First-principles data

| compound | symmetry | method | result |
|---|---|---|---|
| NpCa₂O₄ | Pbam | r²SCAN | electron effective mass along [001] 3.0 m_0; electron mass parallel to the a-axis 7.7 m_0; effective mass of electrons along the crystallographic b axis 28 m_0 |
| Au₄ScY₃ | P4/mmm | r²SCAN | spectral reflectance R(λ) at 450 nm 30 %; spectral reflectance R(λ) at 550 nm 37 %; spectral reflectance R(λ) at 633 nm 49 %; spectral reflectance R(λ) at 650 nm 53 % |